First-principles data

With PBEsol, we obtain for the (110) face of RuCoAl2 (#123) (8.2 Å film) a surface energy of 2.49 J/m2. Calculations on the (111) surface of Au (Im-3m) (17.8 Å film) with PBEsol yield a surface energy of 1.21 J/m2. In the lab, Au (fcc, Fm-3m) shows a mean surface energy of 1.4 J/m² (solid surface tension). Calculations on the (10-10) face of Ta2NbN3 (#189) (9.0 Å film) with PBEsol yield a surface energy of 3.56 J/m2. Calculations on the (11-20) face of InGa2As2Bi (#156) (8.6 Å film) with PBE yield a surface energy of 0.27 J/m2.